Simulation summary

With HSE06 hybrid DFT, we obtain for a carbon-on-oxygen substitution in monoclinic hafnia (P21/c) (O sublattice position coordinated by 3 Hf atoms, mean separation 2.08 Å, total spin magnetization 1 μB (charge state +3), 0 μB (charge state +2)) (remark: it has rearranged away from the named sites; one charge is never the lowest (negative U); the spin is unsure; such barriers missed their lab check, and real ones can be far lower) a classical capture barrier from the configuration-coordinate curves (electron capture at charge +3) of 0.77 eV and a Marcus capture barrier (electron capture at charge +3) of 0.54 eV.